Computed values

According to r2SCAN meta-GGA, ordered Na0.2Li0.8H (R-3m) has an E_form of -0.40 eV atom⁻¹.
Experimentally, Al2Te3 (disordered-vacancy wurtzite type, P63mc) has a density of 4.54 g/cm³. According to r²SCAN+D4, dialuminum tritelluride (Al2Te3) (C2/m) has a density of 4.29 g/cc and an E_compound − E_competing phases of 30 meV/atom.
According to r2SCAN meta-GGA, Y2MgCo2 (Immm) has a density of 5.26 g/cc, an E_compound − E_competing phases of 66 meV/atom, a cohesive energy Ec of 3.94 eV atom⁻¹ and a N(EF) of 0.55 per eV per atom.
At the r²SCAN+rVV10 level, Ag16Cd7TcSi8Te8Se24 (Cm) shows a density of 5.67 g/cc, an E_compound − E_competing phases of 99 meV/atom, a cohesive energy Ec of 3.27 eV atom⁻¹ and a N(EF) of 0.00 per eV per atom.
At the r2SCAN meta-GGA level, Ta6IrGa3 (Amm2) shows an E_form of -0.30 eV atom⁻¹.
According to r²SCAN+rVV10, Ca9(HTe)(OH)17 (Cm) has an E_form of -1.94 eV atom⁻¹.
According to r²SCAN+rVV10, GdCu8Cd3GaGe3Te4Se12 (Pm) has an E_form of -0.45 eV atom⁻¹.
At the the study of adsorption in HSE06 (starting from r²SCAN+rVV10's structures) level, the (011) face of K2VSbS5 (P2_1/m) (slab: large) shows a DFT-HSE06 adsorption energy of atomic hydrogen of -0.12 eV.
At the the study of a defect (r²SCAN+rVV10, against HSE06's band edges) level, hydrogen at an interstitial site (H_{i}) in titanium triselenide (TiSe3) (P2_1/m) shows a defect formation energy for a midgap Fermi level, minimized over the allowed atomic chemical potentials of 1.64 eV.
According to r²SCAN+rVV10, the (0001) surface of Ca7Cd4As4Te5 (R-3m) has a surface formation energy of 0.68 J/m².
According to r2SCAN meta-GGA, the (10-11) face of B82 Ni2In (NSP calculation) has a vacuum work function of 4.39 eV.
At the HSE06 hybrid DFT level, Mg2HfTe4 (P4122) shows a calculated energy band gap of 1.05 eV.
According to r2SCAN meta-GGA, Lu7As3Se6 (P-31m) has a G of 42 GPa and a Young's modulus E of 102 GPa.
At the r2SCAN meta-GGA level, Co5AlB4 (Pmmm) (remark: the magnetic order is undecided) shows a net spin moment of 0.00 μ_B/atom.
At the r2SCAN meta-GGA level, YTiNi2 (Amm2) (NSP calculation) shows an E_form of -0.25 eV atom⁻¹.
According to r2SCAN meta-GGA, Rb3MnRh2Sn5O16 (P-1) has a calculated energy band gap of 1.37 eV.